First-principles data

Q: What does DFT-r2SCAN give for Mg2Pt9Bi in P4/mmm?
A: The distance between the nearest magnesium and platinum atoms is 2.76 Å, the nearest-neighbour Pt–Pt distance is 2.76 Å and the distance between the nearest platinum and bismuth atoms is 2.81 Å.

Task: estimate the DFT-r2SCAN result for Ba2In4Ga3Ge in P-4m2.
Answer: mean atomic volume 26 Å³ per atom

Q: What does DFT-r2SCAN give for Sr₃InGaSi₂ in Imm2?
A: The real part ε1 of the complex permittivity for 633 nm light is 10 and the ε″(633 nm) is 11.

Q: What does r2SCAN shifted to the HSE06 gap give for KCoIrS₃ in P2₁/m?
A: The principal refractive index at 589 nm (24° from a) is 2.44, the real part of the refractive index at 589 nm with the electric field 37° off the b axis is 3.20 and the real part of the refractive index at 589 nm with the electric field 53° off the b axis is 3.68.